Calculated properties

## monoclinic NiMnO4B (space group #7)
r2SCAN+U results
avg. Bader charge (Ni): 1.37 e
avg. Bader charge (Mn): 1.86 e
avg. Bader charge (B): 2.41 e
avg. Bader charge (O): -1.41 e

## triclinic Al2Au3Cu4 (space group #2)
r²SCAN results
avg. Bader charge (Cu): -0.02 e
avg. Bader charge (Au): -1.14 e
avg. Bader charge (Al): 1.77 e

## orthorhombic nickelous sulfate (NiSO4) (space group #63)
r2SCAN+U results
avg. Bader charge (Ni): 1.46 e
avg. Bader charge (S): 4.10 e
avg. Bader charge (O): -1.39 e

## monoclinic InPbSe2Br (space group #11)
r2SCAN+rVV10 results
avg. Bader charge (Pb): 0.97 e
avg. Bader charge (In): 1.23 e
avg. Bader charge (Se): -0.81 e
avg. Bader charge (Br): -0.59 e

## M-diniobium pentoxide
r²SCAN results
avg. Bader charge (Nb): 2.87 e
avg. Bader charge (O): -1.15 e

## monoclinic Na2CeCO7P (space group #11)
r2SCAN+U results
avg. Bader charge (Na): 0.91 e
avg. Bader charge (Ce): 2.22 e
avg. Bader charge (C): 2.36 e
avg. Bader charge (P): 3.85 e
avg. Bader charge (O): -1.46 e

## hexagonal In4Mg6Sr (space group #187)
r²SCAN results
avg. Bader charge (Sr): 1.37 e
avg. Bader charge (Mg): 1.37 e
avg. Bader charge (In): -2.40 e

## monoclinic Sn3AlSr2 (space group #8)
r²SCAN results
avg. Bader charge (Sr): 1.32 e
avg. Bader charge (Al): 0.37 e
avg. Bader charge (Sn): -1.01 e

## LaFeSn2 (space group P-1)
r²SCAN results
avg. Bader charge (La): 1.47 e
avg. Bader charge (Fe): -0.16 e
avg. Bader charge (Sn): -0.65 e

## tetragonal NiSrGeSi2 (space group #107)
r²SCAN results
avg. Bader charge (Sr): 1.34 e
avg. Bader charge (Ni): -0.69 e
avg. Bader charge (Ge): -0.59 e
avg. Bader charge (Si): -0.03 e

## rhombohedral PtRh2RuLa6 (space group #146)
r²SCAN results
avg. Bader charge (La): 1.15 e
avg. Bader charge (Ru): -1.78 e
avg. Bader charge (Rh): -1.69 e
avg. Bader charge (Pt): -1.75 e

## monoclinic TaSr2TlO6 (space group #14)
r²SCAN results
avg. Bader charge (Tl): 1.64 e
avg. Bader charge (Sr): 1.63 e
avg. Bader charge (Ta): 2.98 e
avg. Bader charge (O): -1.31 e

## rhombohedral GaScRb2I6 (space group #148)
r2SCAN+rVV10 results
avg. Bader charge (Rb): 0.86 e
avg. Bader charge (Sc): 1.80 e
avg. Bader charge (Ga): 0.59 e
avg. Bader charge (I): -0.68 e

## orthorhombic NiEuSi2 (space group #63)
r²SCAN results
avg. Bader charge (Eu): 1.34 e
avg. Bader charge (Ni): -0.80 e
avg. Bader charge (Si): -0.27 e

## NH4H2PO2 (space group Cmme)
r2SCAN+rVV10 results
avg. Bader charge (N): -1.24 e
avg. Bader charge (H): 0.15 e
avg. Bader charge (P): 3.43 e
avg. Bader charge (O): -1.54 e

## tetragonal Al2ZnY3 (space group #123)
r²SCAN results
avg. Bader charge (Y): 1.39 e
avg. Bader charge (Zn): -1.35 e
avg. Bader charge (Al): -1.42 e

## Sc2TiB6 (space group P6/mmm)
r²SCAN results
avg. Bader charge (Sc): 1.59 e
avg. Bader charge (Ti): 1.53 e
avg. Bader charge (B): -0.78 e

## 1T-niobium(IV) telluride
r2SCAN+rVV10 results
avg. Bader charge (Nb): 1.22 e
avg. Bader charge (Te): -0.61 e

## Sr2Ag2RuO6 (space group C2/m)
r²SCAN results
avg. Bader charge (Ag): 0.57 e
avg. Bader charge (Sr): 1.62 e
avg. Bader charge (Ru): 2.22 e
avg. Bader charge (O): -1.10 e

## Nb3Rh2In3 (space group P-62m)
r²SCAN results
avg. Bader charge (Nb): 0.96 e
avg. Bader charge (Rh): -1.16 e
avg. Bader charge (In): -0.18 e

## tetragonal InPt4Sr2Ge3 (space group #115)
r²SCAN results
avg. Bader charge (Sr): 1.44 e
avg. Bader charge (Pt): -1.07 e
avg. Bader charge (In): 0.60 e
avg. Bader charge (Ge): 0.27 e

## cubic Zn4P6ON12 (space group #217)
r²SCAN results
avg. Bader charge (Zn): 1.28 e
avg. Bader charge (P): 3.65 e
avg. Bader charge (O): -1.27 e
avg. Bader charge (N): -2.14 e

## monoclinic PtPrF7 (space group #14)
r²SCAN results
avg. Bader charge (Pr): 2.48 e
avg. Bader charge (Pt): 2.10 e
avg. Bader charge (F): -0.65 e

## cubic AuCuLaCa (space group #216)
r²SCAN results
avg. Bader charge (Ca): 1.34 e
avg. Bader charge (La): 1.37 e
avg. Bader charge (Cu): -1.05 e
avg. Bader charge (Au): -1.65 e